First-principles data

HfB2 (P6/mmm, no. 191), hafnium-site titanium, chemical potentials bounded by the elemental phases or spontaneous vacancy formation, competing compounds not considered | PBEsol on r2SCAN geometries (remark: not checked against measurements; may not be converged with the cell's size) | solution energy of Ti under Hf-rich conditions, relative to bulk Ti: 0.13 eV | solution energy of Ti under B-rich conditions, relative to bulk Ti: -3.11 eV
BAs (space group F-43m) doped with Si to 1.1×10²¹ cm⁻³ (3.12% substitution of B), neutral dopants on a regular lattice, r2SCAN cell of the dopant-free crystal, SOC off | HSE06 on r2SCAN geometries (remark: not checked against measurements) | free-electron-to-donor ratio n/ND: 1 | calculated bandgap of the undoped material: 1.820 eV
the first intermediate in the aqueous cleavage of the Si-O bond of SiF-O at a corner of the prism Si6O9, on the edge between its two triangles, whose other corners bear H (a cluster model of SiO2) by water, 3 further explicit waters, in pure water, associative path; at this point: adduct | B3LYP-D4/C-PCM | length of the Si–O bond to the leaving group: 1.659 Å
monoclinic ZrO2 (P21/c), C on O's site next to Y on Zr's site, charge +2, spin 1/2, on the O site with 3 Zr at a mean 2.09 Å, about C1 symmetry, nucleus: Y with 6 O at 2.15 to 2.30 Å and 1 C at 2.67 Å, part of the defect, 2.67 Å from the atom with the most spin | HSE06 (remark: the isotropic part lacks core polarization) | smallest-magnitude principal component of A(⁸⁹Y): 1.39 MHz | intermediate-magnitude principal value of the ⁸⁹Y hyperfine tensor: 1.89 MHz | ⁸⁹Y HFC principal value (largest in magnitude): 2.29 MHz
vapor-phase protonolysis of Al(CH3CH(CH3)O)(CH3)2 with HBr, yielding Al(CH3CH(CH3)O)(CH3)Br + CH4 | transition-state theory with Eckart tunneling on ωB97M-V//ωB97X-D3(BJ) (remark: this method missed its lab check on rates) | log₁₀ of the rate coefficient in cm³ molecule⁻¹ s⁻¹ at 100 °C in the high-pressure limit: -15.6 | log₁₀ of the rate coefficient in cm³ molecule⁻¹ s⁻¹ at 200 °C in the high-pressure limit: -15.2 | log₁₀ of the rate coefficient in cm³ molecule⁻¹ s⁻¹ at 300 °C in the high-pressure limit: -14.9 | log₁₀ of the rate coefficient in cm³ molecule⁻¹ s⁻¹ at 400 °C in the high-pressure limit: -14.7
cubic Y2O3, yttrium-site nickel, charge 0, spin 1/2, on the Y site with 6 O at a mean 2.28 Å, about Ci symmetry, nucleus: Y with 6 O at 2.24 to 2.34 Å, 3.4 Å from the atom with the most spin, mean of 2 alike | HSE06 | ∫(ρ↑ − ρ↓) dV over the atom's Voronoi cell: 0.002 electrons | d-projected spin magnetization within the atom's PAW sphere: 0.002 electrons
hydroxylated hexagonal La2O3(0001), with 10.0 OH per nm², surface O atom (bonded to 5 La; 3.3 Å below the adsorbate-free surface's top heavy atom) beside reacted XeF2 (split into Xe (with no bond to the surface) and 2 × F (on La)), coverage 0.83 per nm² | PBEsol ΔSCF on r2SCAN+rVV10 geometries (remark: its lab check passed, but had no case like this; one of several forms of this termination; the surface is metastable, as it has a lower form; other products may be lower; a little less sure, as it converged slowly) | BE(O 1s) relative to E_vac of the surface prior to adsorption (single-line experimental calibration): 532.06 eV
m-HfO2, oxygen vacancy paired with hafnium-site niobium, charge -2, spin 1/2, on the O site with 4 Hf at a mean 2.20 Å, about C1 symmetry, nucleus: Nb with 6 O at 2.08 to 2.36 Å, part of the defect and with the most spin | r2SCAN on HSE06 geometries (remark: not checked against measurements) | eQV_zz/h of the ⁹³Nb nucleus: -26.2 MHz
reaction HfH(cyclo[CCHCHCHCH])* → HfH* + cyclo[CCHCHCHCH]* on Hf/N-terminated HfN(100) | rev-vdW-DF2 (remark: this method puts whole depositions too far uphill) | energy change of the surface reaction, each species adsorbed on its own: 1.81 eV
In-Ga-Zn oxide (amorphous, 3:1:1 metal atomic ratio), In atom (bonded to 6 O; 3.88 Å from the defect) at an O vacancy with one H 3.9 Å away (charge +1; as H on metal; the missing O was bonded to 1 In and 3 Zn; the metals nearest to the vacant site are Zn at 2.0 Å, Zn at 2.1 Å, Zn at 2.4 Å, In at 2.5 Å and In at 3.0 Å) | r2SCAN (remark: not checked against measurements; a learned potential made the glass; without the cell's charged background, about 0.2 eV higher per unit of positive charge; with the core hole its sign may differ) | initial-state ΔBE(In 1s) vs. the In mean in the defect-free film: -0.13 eV | initial-state chemical shift of the In 1s XPS binding energy from the same atom's defect-free value: 0.13 eV
Ge4SeS3 (P-1, no. 2), sulfur-site carbon, ordered alloy, 2i site 3-fold coordinated by Ge, average bond length 2.43 Å, elemental reservoirs | HSE06 (remark: not checked against measurements) | formation energy (EF = Eg/2): 3.31 eV | most stable charge state with the Fermi level at midgap: -2 e | formation energy E_f of the defect with charge +4 for a Fermi level at the top of the valence band: 3.99 eV | formation energy E_f of the defect with charge 0 for a Fermi level at the top of the valence band: 4.18 eV | formation energy E_f of the defect with charge -1 for a Fermi level at the top of the valence band: 4.50 eV | formation energy E_f of the defect with charge -2 for a Fermi level at the top of the valence band: 4.94 eV
Zn-on-Hf substitutional defect near the amorphous HfO2/amorphous InGaZn4O7 heterointerface, a-HfO2 side, 5.9 Å from interface 1, site with 6 O nearest neighbors | TASK (remark: one site in one model; a metastable level in HSE06; includes a wider rearrangement of the stack; involves a charge at which the stack's own anions bond to each other; not converged with the cell's size; the same calculation in HSE06 missed its lab check) | thermodynamic transition level ε(0/-1) relative to the valence band maximum of amorphous InGaZn4O7: 1.29 eV
bare (111) face of Cu2O, C atom (in C2H5; bonded to 2 H and C, and to O of the surface) of reacted ZnEt2 (split into C2H5Zn (on Cu and O) and C2H5O (with O from the slab, with no bond to the surface)), coverage 0.81 × 10¹⁴ cm⁻² | HSE06 ΔSCF on r2SCAN+rVV10 geometries (remark: its lab check passed, but had no case like this; another termination may be more stable; the surface is metastable, as it has a lower form; includes a rearrangement of the slab; other products may be lower; less sure, as electrons probably drifted into a level that the hole pulls down) | BE(C 1s) relative to E_vac of the surface prior to adsorption (single-line experimental calibration): 291.40 eV
beta-Ga2O3 (C2/m), Fe on Ga's site next to interstitial H, charge 0, spin 2, on the Ga site with 6 O at a mean 2.00 Å, about C1 symmetry, nucleus: Ga with 4 O at 1.81 to 1.86 Å, 3.38 Å from the atom with the most spin | PBEsol on HSE06 geometries (remark: the isotropic part lacks core polarization) | ⁶⁹Ga isotropic hyperfine coupling: 11.3 MHz | b(⁶⁹Ga) (axial hf term, A∥ = a + 2b): 0.82 MHz
hydroxylated wurtzite ZnO(0001), with 5.6 bridging OH per nm², F atom (bonded to C; one of 6 alike) of intact adsorbed hexafluoroacetylacetone (enol), coverage 0.92 per nm² | r2SCAN+rVV10 (remark: the slab has an unscreened polarization field; a bond of the surface opens) | bond length d(F-C): 1.35 Å | height h above the top non-H atom of the adsorbate-free slab: 1.7 Å
the reaction Co(acac)3(g) + 2/3 Si3H8(g) → CoSi2(s) + 3 CH3CCH(g) + 6 CO(g) + 43/6 H2(g), acac: acetylacetonate | optB88-vdW//rev-vdW-DF2 (remark: this method missed its lab check, putting depositions too far uphill) | reaction energy (electronic): 13.19 eV | reaction Gibbs energy at 200 °C with all gaseous species at partial pressures of 1 bar: 1.39 eV | reaction Gibbs energy at 300 °C with all gaseous species at partial pressures of 1 bar: -0.70 eV | reaction Gibbs energy at 400 °C with all gaseous species at partial pressures of 1 bar: -2.79 eV
In-Ga-Zn oxide (amorphous, 1:1:2 metal atomic ratio), O atom (neighbours Zn at 1.83 Å (which has 4 O), Zn at 1.90 Å (4 O), In at 2.04 Å (5 O)), defect-free, melt-quenched sample 6, broadened by 1 eV, energy scale aligned to the experimental peak of ZnO | r2SCAN with half a core hole (remark: not checked against measurements; a learned potential made the glass) | maximum cross section σ_max of the sole O K-edge absorption peak: 1.29 Mb
acid attack by aqueous H3O⁺ on the silicon nitride model cluster Si(NH2)3-NH2 with hydrolysis of its Si–N bond, with 4 extra explicit water molecules and 1 M etchant, via an associative route | LC-ωPBE-D3(BJ)/SMD//B3LYP-D4 (remark: this method missed its lab check; the change with temperature is unreliable; ωB97M-V's Si-N barriers are far below those from measured etch rates) | decadic logarithm of the Eyring–Polanyi rate per bond in s⁻¹ at 80 °C with etchant at 1 mol dm⁻³: 7.0 | decadic logarithm of the Eyring–Polanyi rate per bond in s⁻¹ at 160 °C with etchant at 1 mol dm⁻³: 8.5
excess K atom in non-crystalline Ru80P20, relaxed from the largest voids, site-averaged | r2SCAN (remark: not checked against measurements; a learned potential made the glass) | dissolution energy relative to bulk K: 3.66 eV
self-trapped holes (a peroxide at charge +2) in amorphous InGaZnO4 (cooled at 3 K/ps), on atoms within a few Å of an O site at the top of the valence band, originally bonded to Ga at 1.86 Å, Zn at 2.01 Å, Ga at 2.08 Å, Zn at 2.16 Å | r2SCAN (remark: a learned potential made the glass; not checked against measurements, and a related check on crystals missed; one site in one model) | (2+/0) CTL above the VBM: 0.06 eV
4H-SiC (P63mc), S on C's site next to a vacancy of C, on the hexagonal site of C and the quasi-cubic site of C, net spin 0 μB at charge +2 and 1 μB at charge +1 | r2SCAN (remark: from an extrapolated curve; such barriers missed their lab check, and real ones can be far lower) | ΔEb for electron capture, q = +2 (classical, from potential energy curves along the configuration coordinate): 0.32 eV
gas-phase ion-pair formation e⁻ + MoCpF2 → MoF2⁺ + Cp⁻ + e⁻ | CCSD(T)//ωB97X-D3(BJ) (remark: not checked against measurements; a ground state's spin is unsure) | minimum energy thermochemically required for the reaction at 0 K: 10.70 eV
step MoO2I2* + Si* → MoO2I* + SiI* on Mo(321) with a preadsorbed Si coverage of 5.4 nm⁻², 1.11 nm² surface supercell | optB88-vdW//rev-vdW-DF2 (remark: the same calculation in rev-vdW-DF2 missed its lab check on clean surfaces' barriers; it may split as it lands) | reaction barrier referenced to the separately adsorbed reactants: 0.75 eV
layered hexagonal (held flat) Zn0.67Mg0.33O with Sc on 8.33% of the cation sites and compensating vacancies on 4.17% of the cation sites, stress-free, one quasi-random Zn26Mg16Sc4O48 cell | LDA (remark: not checked against measurements) | lattice parameter a: 3.420 Å | c-axis lattice parameter: 4.311 Å
gaseous P(OEt)3, name: triethoxyphosphine | G0W0@ωB97X-D3(BJ)//ωB97X-D3(BJ) | binding energy of occupied level 13, counted from the highest, with levels of like energy grouped: 14.8 eV | binding energy of occupied level 14, counted from the highest, with levels of like energy grouped: 15.0 eV | binding energy of occupied level 15, counted from the highest, with levels of like energy grouped: 15.9 eV | binding energy of occupied level 16, counted from the highest, with levels of like energy grouped: 16.3 eV | binding energy of occupied level 17, counted from the highest, with levels of like energy grouped: 17.1 eV | binding energy of occupied level 18, counted from the highest, with levels of like energy grouped: 18.9 eV
the first intermediate in the aqueous cleavage of the Si-Si bond of SiH3-SiH3 (a cluster model of silicon) by OH⁻, 4 further explicit waters, etchant at 1 mol/L, associative path; at this point: adduct | B3LYP-D4/C-PCM | Si–Si_LG distance (LG: leaving group): 2.353 Å | Si–O distance to the incoming group: 1.920 Å | ∠(new ligand–central atom–leaving group): 95 °
a shorted capacitor of polar (Pca21) Hf0.5Zr0.5O2 (001) between O-ended IrO2(100) electrodes, 8 cation planes thick, ordered alloy, rutile IrO2 strained to fit the film, abrupt single-domain model, polarization counted from cubic fluorite, with 1/2 O removed and 1/2 F added for each outermost cation at its top interface, polarized away from the top interface, at the interface that the polarization points away from | r2SCAN+rVV10 (remark: not checked against measurements; the film reconstructed here) | out-of-plane separation Δz between the film's outermost cations and the electrode's terminating plane: 1.65 Å | vertical buckling in the electrode's terminating layer at the interface: 0.41 Å | total Bader charge in the interface-side half of the electrode slab: -1.75 e/nm² | average atoms-in-molecules (AIM) charge q(F) of the film's outermost fluorine: -0.71 e | average atoms-in-molecules (AIM) charge q(O) of the film's outermost oxygen: -1.14 e | maximum height of the film's F atoms above its outermost cation plane: 1.53 Å
alpha-quartz GeO2 (P3121), N on O's site next to Y on Ge's site, charge 0, spin 1, about C1 symmetry, nucleus: O with 2 Ge at 1.75 Å, 3.17 Å from the atom with the most spin | PBEsol on HSE06 geometries | ¹⁷O Fermi contact term: -3.43 MHz | ¹⁷O anisotropic hfi parameter (A∥ − a)/2: -1.09 MHz | ¹⁷O quadrupole coupling constant: -7.23 MHz | ∫(ρ↑ − ρ↓) dV over the atom's Voronoi cell: 0.014 electrons
alpha-quartz SiO2 (P3221), As on Si's site next to Hf on Si's site, charge 0, spin 1/2, about C1 symmetry, nucleus: Si with 4 O at 1.61 to 1.62 Å, 3.11 Å from the atom with the most spin | r2SCAN on HSE06 geometries (remark: this charge is never the stable one; the isotropic part lacks core polarization) | ²⁹Si Fermi contact term: -17.1 MHz | axial component b of the ²⁹Si hyperfine tensor (A∥ = a + 2b): -2.79 MHz
Si, interstitial carbon atom paired with a substitutional sulfur impurity, charge +1, Cs symmetry, local vibrational mode: the 2nd highest of 2 | r2SCAN | harmonic wavenumber ν̃: 786 cm-1 | harmonic frequency calculated in the 64-atom host supercell with one k-point: 781 cm-1 | harmonic LVM frequency with the defect's S as S-34 instead of S-32: 784 cm-1 | harmonic LVM frequency (defect carbon as ¹³C instead of ¹²C): 761 cm-1 | harmonic vibrational frequency with silicon-30 substituted for silicon-28 at a site 1.89 Å from the defect's carbon atom: 784 cm-1
carbon occupying an interior nitrogen site in suspended monolayer MoSi2N4 | HSE06 | stable charge state at midgap Fermi level: -1 e | most positive thermodynamically stable charge: 0.00 e | most negative thermodynamically stable charge: -1 e
cubic Sc2O3, lanthanum hopping between interstitial positions, path: the lowest for long-range travel, charge +3 | HSE06 (remark: a rival form or path lies close; not checked against measurements) | volume of migration, defined as +∂Em/∂p: 7.4 Å3 | lowest slope of migration energy vs. tensile biaxial strain in the (001) plane among hop orientations: -177 meV/% | biaxial strain sensitivity of the activation energy for migration, (001) plane, tension positive, signed maximum over orientations: -52 meV/% | min. dE_m/dε over orientations (uniaxial stress ∥ [110], tensile ε > 0): -84 meV/% | maximum strain derivative of the migration barrier over orientations, uniaxial stress along [110] (tensile strain positive): 18 meV/%